First-principles data

C-type Y2O3, Ni_Y, lowest-energy configuration for each charge state; HSEsol (remark: not checked against measurements); relaxation volume at charge -1, Fermi level at the top of the valence band -7.3 Å^3; relaxation volume ΔV_rel of the -1 charge state, Fermi energy at the conduction band edge -11.6 Å^3
vapor-phase ligand metathesis of RhH(CO)4 with SiH2Cl2 giving RhCl(CO)4 and SiH3Cl; r²SCAN-D4//ωB97X-D3(BJ) (remark: not checked against measurements); reaction enthalpy ΔH_r (298 K) 95.9 kJ/mol